First-principles data

AMSET without the carriers' screening of phonons (r2SCAN's bands fitted to HSE06's, with spin-orbit coupling) run on CdSb2 [No. 33], temperature: 900, bands: hse06, carriers: electrons, doping: 19 finished: Fröhlich scattering rate for electrons in the pristine material at 900 K = 36.7 per ps, AMSET-predicted Seebeck coefficient α at 900 K for 10¹⁹ cm⁻³ electron doping = -343 uV/K